DFT results

the study of doping limits (r2SCAN, against HSE06's band edges) predicts that 24R-SiC has a n-type doping limit below the conduction-band bottom of -1.88 eV, a p-type doping limit above the valence-band top of -0.60 eV and a lower doping limit of -1.88 eV.
the study of doping limits (r2SCAN+rVV10, against HSE06's band edges) gives Cu<sub>2</sub>CdSnTe<sub>2</sub>Se<sub>2</sub> (Fmm2) a n-type doping limit below the conduction-band bottom of 0.13 eV and a p-type doping limit above the valence-band top of -0.10 eV.
the study of doping limits (r2SCAN, against HSE06's band edges) predicts that Bi2O3 (P-421c) has a n-type doping limit below the conduction-band bottom of 0.02 eV.
the study of doping limits (r2SCAN+rVV10, against HSE06's band edges) predicts that HgCd<sub>2</sub>Se<sub>3</sub> (Cc) has a n-type doping limit below the conduction-band bottom of -0.62 eV, a p-type doping limit above the valence-band top of -0.06 eV and a lower doping limit of -0.62 eV.
the study of doping limits (r2SCAN, against HSE06's band edges) predicts that Li2Ag2Zn2GeSiO8 (P21) has a n-type doping limit below the conduction-band bottom of 1.04 eV, a p-type doping limit above the valence-band top of 0.77 eV and a lower doping limit of 0.77 eV.
the study of doping limits (r2SCAN, against HSE06's band edges) gives GeSi<sub>7</sub> (R-3m) a n-type doping limit below the conduction-band bottom of -1.21 eV and a p-type doping limit above the valence-band top of -1.59 eV.
the study of doping limits (r2SCAN+rVV10, against HSE06's band edges) gives TiS<sub>3</sub> (P2<sub>1</sub>/m) a n-type doping limit below the conduction-band bottom of -0.94 eV and a p-type doping limit above the valence-band top of -0.74 eV.
the study of doping limits (r2SCAN+rVV10, against HSE06's band edges) predicts that In2Ga7AlAs10 (P1) has a n-type doping limit below the conduction-band bottom of -0.35 eV and a p-type doping limit above the valence-band top of -0.61 eV.